amorphous Ga-Zn mixed oxide with a molar Ga-to-Zn ratio of 2:1, O atom (bonded to 2 Ga and 1 Zn; 3.83 Å from the defect) at interstitial H (charge +1; as a hydroxyl; nearest metals Ga at 2.4 Å, Zn at 2.5 Å, Ga at 2.5 Å, Ga at 2.6 Å and Zn at 3.3 Å) by r2SCAN (remark: such values missed their lab check; a learned potential made the glass) → C_Q (e²qQ/h) of ¹⁷O 5.22 MHz, asymmetry parameter η of the electric field gradient tensor 0.77
amorphous In-Ga mixed oxide with a molar In-to-Ga ratio of 2:1, H atom (neighbours Ga at 1.61 Å (which has 3 O), In at 2.09 Å (5 O); nearest O at 2.52 and 2.66 Å) at an O vacancy holding one H (charge +1; as H on metal; the missing O was bonded to 2 In and 1 Ga; nearest metals Ga at 1.9 Å, In at 2.3 Å, In at 2.6 Å, In at 3.2 Å and In at 3.4 Å) by r2SCAN (remark: such values missed their lab check, which had only other elements; a learned potential made the glass) → ²H quadrupole coupling constant C_Q 0.072 MHz, asymmetry parameter η of the electric field gradient tensor 0.23
wurtzite ZnO(10-10) fluorinated to 11.9 F/nm², surface O atom (bonded to 3 Zn; 2.7 Å below the adsorbate-free surface's top heavy atom) beside intact adsorbed SiMe3(NMe2), adsorbate coverage of 0.75 per nm² by HSE06 ΔSCF on r2SCAN+rVV10 geometries (remark: its lab check passed, but had no case like this; the surface is metastable, as it has a lower form; a bond of the surface opens) → O 1s BE (vs. E_vac of the adsorbate-free surface, one-point calibration to experiment) 536.57 eV, XPS chemical shift of O 1s from the substrate component -0.68 eV
amorphous La2Si2O7, reaction Si-O + HF → Si-F + H-O of one molecule with one Si-O bond, at one 1.61 Å bond picked as typical, with the attacked Si bonded to 4 O, and the leaving O to 1 Si and 3 La at angles of 94°, 96° and 145° to the bond, in the product by r2SCAN+rVV10 (remark: a learned potential made the glass; other bonds change too; the attacked bond doesn't fully break) → separation between the Si under attack and the departing O 1.69 Å, interatomic distance from the attacked Si center to the F of the reacting molecule 1.84 Å, F(molecule)–H(transferred) distance 1.93 Å, O···H distance (leaving atom to transferred atom) 1.01 Å
monoclinic zirconium oxide, Ir_{Zr}, overall spin moment 4 μB when the defect charge is +3, 3 μB when it is +2 by HSE06 (remark: the spin is unsure; such energies were too low in their lab check) → Eem for electron capture at q = +3 (vertical, if radiative) 3.81 eV
adsorbate-free amorphous Al2O3, ligand transfer O* + BBr3 → O-BBr2* + Br*, which hands Br to a top Al atom (originally bonded to 3 O), cell area 1.11 nm² by r2SCAN+rVV10 (remark: one patch of a glass that a learned potential made) → zero-point energy correction to the pre-reaction adsorption energy 0.03 eV, zero-point energy correction to the reaction energy, from separated reactants to product 0.04 eV
oxygen-vacancy–hydrogen complex near the interface of o-Hf0.5Zr0.5O2(100) grown on a-SiO2, 5.9 Å beyond interface 1, inside orthorhombic Hf0.5Zr0.5O2 by HSE06 (remark: one site in one model; a metastable level; the passivant doesn't stay bonded at the defect; its depth differs with its charge; this method missed its lab check) → trap level Et(+2/+1) referenced to EV of orthorhombic Hf0.5Zr0.5O2 1.24 eV
bare (110)-oriented rutile SnO2 surface, etch step CH2F2(g) → CH2F (on 1 O and 1 Sn) + F (on 1 Sn) (CH2F2 breaking its C-F bond), in-plane cell area of 1.29 nm² by transition-state theory on RPBE//r2SCAN+rVV10 (remark: not checked against measurements; sensitive to the slab's thickness) → log10 of the rate of passage through the TS in s⁻¹ per free site from the gas-phase reactant at 1 Torr and 25 °C -17.8, log10 of the rate of passage through the TS in s⁻¹ per free site from the gas-phase reactant at 1 Torr and 250 °C -9.7, log10 of the rate of passage through the TS in s⁻¹ per free site from the gas-phase reactant at 1 Torr and 600 °C -5.2